Simulation summary

Q: What does DFT-r2SCAN give for LaMgAu2Al2 in P-3m1?
A: The ΔHf is -0.70 eV/atom.

Task: estimate the DFT-r2SCAN result for Gd2Mn3Sb4S12 in P-1.
Answer: ΔHf -1.01 eV/atom

Task: estimate the r2SCAN+rVV10 result for Ac3RhSe2 in Immm.
Answer: ΔHf -1.67 eV/atom

Q: What does DFT-r2SCAN give for ordered Mg2In0.5Ga0.5 in P4/mmm?
A: The ΔHf is -0.09 eV/atom.

Q: What does DFT-r2SCAN give for SrNiAs in P63/mmc?
A: The ΔHf is -0.88 eV/atom.

Q: What does DFT-r2SCAN give for La3Co3Cu in Cmcm?
A: The ΔHf is -0.01 eV/atom.

Task: estimate the DFT-r2SCAN result for Sc6Ni5Pd in Cmmm.
Answer: ΔHf -0.53 eV/atom

Q: What does DFT-r2SCAN give for YFeB14 in Imma?
A: The ΔHf is -0.18 eV/atom.

Q: What does r2SCAN+rVV10 give for Ba2PdAuBi2 in P-6m2?
A: The ΔHf is -0.88 eV/atom.

Task: estimate the DFT-r2SCAN result for Cs3Rb4KF8 in R-3m.
Answer: ΔHf -2.85 eV/atom

Q: What does DFT-r2SCAN give for CaRhGe in P2_1/c?
A: The ΔHf is -0.79 eV/atom.

Q: What does DFT-r2SCAN give for Sr2AuSi in Amm2?
A: The ΔHf is -0.61 eV/atom.

Task: estimate the DFT-r2SCAN result for Ba2LuReO6 in Fm-3m.
Answer: ΔHf -2.93 eV/atom

Q: What does DFT-r2SCAN give for CuNbS3 in Pnma?
A: The ΔHf is -0.90 eV/atom.

Q: What does r2SCAN+rVV10 give for Sr2GaBiSb in Pmmn?
A: The ΔHf is -0.85 eV/atom.

Q: What does DFT-r2SCAN give for K3Zn2F9 in P-3m1?
A: The ΔHf is -2.45 eV/atom.

Task: estimate the r2SCAN+rVV10 result for Ti3Te4 in P6_3/m.
Answer: ΔHf -0.86 eV/atom

Q: What does r2SCAN+rVV10 give for C8H20Ga2O2 in P-1?
A: The ΔHf is -0.23 eV/atom.

Task: estimate the r2SCAN+U result for PuPO4 in P21/c.
Answer: ΔHf -3.21 eV/atom

Task: estimate the DFT-r2SCAN result for La2PdGa7 in P-4m2.
Answer: ΔHf -0.68 eV/atom

Q: What does DFT-r2SCAN give for CsSbTeO6 in P312?
A: The ΔHf is -1.49 eV/atom.

Task: estimate the DFT-r2SCAN result for Pd2Sn4Sb in R-3m.
Answer: ΔHf -0.22 eV/atom

Task: estimate the r2SCAN+rVV10 result for Sr2CaUP4 in P2/m.
Answer: ΔHf -1.23 eV/atom

Q: What does DFT-r2SCAN give for FeCuAl2 in P4/mmm?
A: The ΔHf is -0.27 eV/atom.